First-principles data

## BiFe2O6Sc (R3, No. 146)
HSE12 results
maximum site-projected spin moment: 4.059 μB

## PdPt2Y (P4/mmm, No. 123), Vac_{Y}⁰, 32-atom cell, from the pure elements
r2SCAN+SOC results
remark: doubtful: it includes the strain energy of another functional's geometry
formation energy E_f: 5.74 eV

## Nb8Cu3NiAl12 (R-3m)
PET-OMat-S (machine-learned potential) results
arithmetic mean of the Voigt and Reuss shear moduli: 102.8 GPa
Young's modulus (Voigt–Reuss–Hill average): 248.8 GPa
c11: 276.3 GPa
c12: 61.65 GPa
c13: 79.23 GPa
c33: 294.6 GPa

## AuCaIn (Pnma, No. 62), (100) surface, 14.6 Å film
DFT-LDA results
work function Φ: 3.04 eV

## Rb3NiO2, (100) film, about 9 Å thick, with K for the outermost Rb
HSE results
valence band maximum below the vacuum level: 2.27 eV

## MnTe2 (Pa-3, No. 205), (001) surface, 6.3 Å film
GGA-PBEsol results
surface energy: 0.50 J m-2

## Cu2InSSe2 (Cc, No. 9), (010) surface, 17.6 Å film
HSE results
work function Φ: 5.99 eV

## Al4AsIn2P5 (P3m1, No. 156), Vac_{P}⁰ (site 5 of 5), 48-atom cell, from the pure elements
GGA-PBEsol results
remark: doubtful
formation energy E_f: 2.39 eV

## orthorhombic Cd2O4Sn, Vac_{O}⁰ (5-fold site), 28-atom cell, from the pure elements
r²SCAN results
formation energy E_f: 3.89 eV

## CdCu2GeS3Se (Cm, No. 8)
MACE-MPA-0 (machine-learned potential) results
atomic volume: 21.2 Å3/atom

## MgPb2S2Se (P-3m1), (11-20) surface, 8.1 Å film
HISS results
remark: doubtful: it includes the strain energy of another functional's geometry
surface energy: 0.23 J m-2

## N2Sc3Sn (P6_3/mmc, No. 194), Sc_{Sn}⁰, 36-atom cell, from the pure elements
r2SCAN-L results
remark: doubtful: it includes the strain energy of another functional's geometry
formation energy E_f: 1.70 eV

## CdHg4Se3Te2 (Imm2, No. 44), (100) surface, 8.9 Å film
DFT-LDA results
remark: doubtful: it includes the strain energy of another functional's geometry
surface energy: 0.35 J m-2

## MgNiSi (Pnma, No. 62), (110) surface, 10.1 Å film
r²SCAN results
work function Φ: 4.25 eV

## Mo2NiRh (Pmmm, No. 47), (110) surface, 8.8 Å film
DFT-LDA results
remark: doubtful: it includes the strain energy of another functional's geometry
surface energy: 2.79 J m-2

## Co (P6/mmm, No. 191), (0001) surface, 6.4 Å film
GGA-PBEsol results
total magnetic moment per atom: 1.69 μB per atom